r2SCAN on HSE06 geometries gives the Te–Sb complex (Te(Si)–Sb(Si)) in diamond cubic Si [Fd-3m] (charge 0, spin 1/2, about C3v symmetry, nucleus: Si with 4 Si at 2.36 Å, 4.48 Å from the atom with the most spin, mean of 3 alike) (remark: the cell is far too small for this state; the isotropic part lacks core polarization) an isotropic HFCC of ²⁹Si of -15.1 MHz and a b(²⁹Si) (A∥ = a + 2b) of -0.16 MHz.

HSE06 gives the Na–Ga complex (Na(i)–Ga(Si)) in α-quartz SiO2 (charge +1, spin 1/2, about C1 symmetry, nucleus: Si with 4 O at 1.60 to 1.62 Å, 3.68 Å from the atom with the most spin) (remark: HSE06, which gave the structure, may spread the hole too far; the isotropic part lacks core polarization) an isotropic HFCC of ²⁹Si of 3.47 MHz and a b(²⁹Si) (A∥ = a + 2b) of -0.25 MHz.

r2SCAN on HSE06 geometries predicts that Al on Si's site next to P on Si's site in Si2N2O [Cmc21] (charge +1, spin 1/2, about C1 symmetry, nucleus: Si with 1 O at 1.62 Å and 3 N at 1.70 to 1.76 Å, 1.76 Å from the atom with the most spin) (remark: the isotropic part lacks core polarization) has an isotropic HFCC of ²⁹Si of 23.1 MHz and a b(²⁹Si) (A∥ = a + 2b) of 0.18 MHz.

r2SCAN on HSE06 geometries gives the C–Ti complex (C(i)–Ti(Si)) in 4H-SiC [P63mc] (4H polytype, charge +1, spin 1/2, on the quasi-cubic site of Si, about Cs symmetry, nucleus: Si with 4 C at 1.86 to 1.93 Å, 4.54 Å from the atom with the most spin) (remark: this charge is never the stable one; the isotropic part lacks core polarization) an isotropic HFCC of ²⁹Si of -36.1 MHz and a b(²⁹Si) (A∥ = a + 2b) of -3.84 MHz.

PBEsol on HSE06 geometries predicts that Ge on Si's site next to Mg on Si's site in beta-Si3N4 [P63/m] (charge -1, spin 1/2, about Cs symmetry, nucleus: Si with 4 N at 1.72 to 1.74 Å, 3.41 Å from the atom with the most spin, mean of 2 alike) (remark: the isotropic part lacks core polarization) has an isotropic HFCC of ²⁹Si of 3.83 MHz and a b(²⁹Si) (A∥ = a + 2b) of -0.37 MHz.